Simulation summary

DFT (PBEsol) gives orthorhombic Mn<sub>2</sub>Fe<sub>2</sub>N in Cmmm (uniaxially strained by -2.25% along [001]) a volume of 9.9 Å³ per atom.

DFT (PBE) predicts that monoclinic Sc<sub>3</sub>B<sub>2</sub>N<sub>5</sub> in C2/m has a volume of 10.3 Å³ per atom.